Mg2NbO2F3 (Pmn21), temperature: 300; HSE06; lattice contribution to the thermal conductivity at 300 K, maximum over all directions (Boltzmann transport, HSE06) 19.27 W m-1 K-1; isotropic average of κl at 300 K in the absence of isotopic disorder (HSE06 Boltzmann transport calculation) 10.63 W m-1 K-1; four-phonon scattering fraction for heat-carrying phonons at 300 K (BTE, HSE06) 5.9 %; cutoff MFP giving half of the total lattice thermal conductivity at 300 K by the BTE with the HSE06 hybrid functional 22.0 nm; a-axis lattice thermal conductivity at 300 K (BTE, HSE06) 19.27 W m-1 K-1; HSE06 phonon thermal conductivity in the b direction at 300 K from Boltzmann transport theory 2.37 W m-1 K-1
Al1 Ga1 Si1 Y1 (1 5 1) (Cmcm, #63); r2SCAN; surface energy per unit area 0.83 J/m2